crystal  system  method  energy of the next electron configuration found above the lowest at 0.45 Å separation [eV]  energy of the next electron configuration found above the lowest at 0.6 Å separation [eV]  energy of the next electron configuration found above the lowest at 0.7 Å separation [eV]  energy of the next electron configuration found above the lowest at 0.8 Å separation [eV]  energy of the next electron configuration found above the lowest at 0.9 Å separation [eV]  energy of the next electron configuration found above the lowest at 1 Å separation [eV]
neutral Os atom interacting with a neutral Ir atom in vacuum  lowest-energy electronic state found  scalar-relativistic r2SCAN  0.15  0.56  0.52  0.62  0.69  0.44